Q: What does MACE-MPA-0+D3(BJ) (machine-learned potential) give for CuAsPCl (space group P3m1) (remark: without LO-TO splitting)?
A: The maximum zone-center phonon frequency (no LO-TO splitting) is 248 1/cm.

Task: estimate the PET-OMat-S (machine-learned potential) result for CdZn2Te3 (space group P63mc).
Answer: modulus of rigidity (Hill average) 17.97 GPa, Hill-averaged Young's modulus 46.73 GPa, C11 62.85 GPa, C12 29.59 GPa, C13 22.36 GPa and C33 77.19 GPa

Task: estimate the MACE-MPA-0 (machine-learned potential) result for Zn2HfSnO6 (space group P21/c) (-1.5% biaxial strain in the (010) plane).
Answer: energy relative to the unstrained structure 5.158 meV per atom and half-trace of the in-plane stress tensor (compression negative) -4.862 GPa

Task: estimate the DFT (LDA) result for Zr2WTiSi4 (space group Pm).
Answer: average DOS within approximately ±0.2 eV of the Fermi level 0.522 states/eV per atom

Task: estimate the GFN1-xTB (tight binding) result for ordered NbS1.5Se0.5 (space group P-6m2) (15% unlike-species pairs, P-6m2 ordering).
Answer: V/N 16.4 Å3/atom

In the lab, Mg3P2 (Ia-3) shows a formation enthalpy of -464.6 kJ/mol (298 K, relative to white phosphorus).
Q: What does DFT-r2SCAN give for Mg3P2 (magnesium phosphide) (space group Pn-3m)?
A: The ΔEf is -0.62 eV/atom.

Task: estimate the DFT (LDA) result for TiNbW2S4Se4 (space group P-6m2).
Answer: ΔEf -0.95 eV/atom

Q: What does RPBE give for TiSiC2 (space group P3m1) (+2.4% biaxial strain in the (0001) plane)?
A: The V/N is 12.3 Å3/atom.

Task: estimate the TPSS result for Mg4ZrN4 (space group P-43m).
Answer: conduction-band effective mass 0.37 m₀

Q: What does SevenNet-0 (machine-learned potential) give for PbSrRu2O6 (space group P4mm)?
A: The ΔEf is -1.36 eV/atom.

Task: estimate the rev-vdW-DF2 result for GeGa2Te4 (space group R-3m) (-1.5% [0001] uniaxial strain).
Answer: length of lattice vector a 4.106 angstrom, unit-cell edge length c 38.53 angstrom, theoretical density 6.398 g/cc, average nearest-neighbour interatomic distance 2.819 angstrom, minimum distance from Ga to its nearest neighbors 2.749 angstrom and longest center-to-vertex distance in the Ga coordination polyhedron 3.055 angstrom

Task: estimate the DFT-PBEsol result for Pb2TiSnO6 (space group P4/mmm).
Answer: softest optical mode frequency at q = 0 (negative if unstable) -169.9 1/cm and average high-frequency dielectric constant 7.219

Q: What does DFT-r2SCAN give for RbC8 (rubidium graphite) (space group Fddd) (-2.25% [010] uniaxial strain)?
A: The energy relative to the unstrained structure is 13.04 meV per atom and the applied uniaxial stress (σ > 0 for tension) is -14.16 GPa.

Task: estimate the DFT (LDA) result for HfTiGe2 (space group Cmmm).
Answer: V/N 16.6 Å3/atom

Q: What does PET-MAD-S 1.6 (machine-learned potential) give for Li2CdSiSe4 (space group I-4)?
A: The K0 is 35 GPa.

Q: What does MACE-MPA-0 (machine-learned potential) give for ordered Sn0.25Ge0.5Si0.25O2 (space group C2/m) (biaxial ε∥ = +1.5%, (001) plane)?
A: The energy relative to the unstrained structure is 5.194 meV per atom and the half-trace of the in-plane stress tensor (compression negative) is 5.519 GPa.

Q: What does DFT-PBE give for VMnP (space group P4/nmm) (biaxial ε∥ = +3%, (110) plane) (remark: doubtful)?
A: The εzz (z normal to the (110) plane) is -1.238 %.

Q: What does DFT-PBEsol give for La5ScO9 (space group P3m1) (remark: doubtful)?
A: The hole effective mass (harmonic mean over directions) is 6.748 m₀.

Task: estimate the DFT-PBEsol result for GeSb2SeTe3 (space group R3m) (-2.4% [0001] uniaxial strain).
Answer: V/N 27.5 Å3/atom

Task: estimate the LAK result for As (space group Cmce).
Answer: average DOS within approximately ±0.4 eV of the Fermi level 0.054 states/eV per atom

Task: estimate the PET-OMAD-S (machine-learned potential) result for CsCdSb (space group P4/nmm).
Answer: softest optical mode frequency at q = 0 (negative if unstable) 38.40 1/cm

Task: estimate the DFT-r2SCAN result for LiGa3 (space group Pm-3m).
Answer: softest optical mode frequency at q = 0 (negative if unstable) 93.88 1/cm

Task: estimate the DFT-PBEsol result for InGaAlAs3 (space group Cm) (+1% uniaxial strain along [001]).
Answer: conduction-band effective mass 0.04 m₀

Q: What does HSE06@PBE give for an ultrathin sheet of GaTe (gallium telluride)?
A: The ionization potential is 5.67 eV.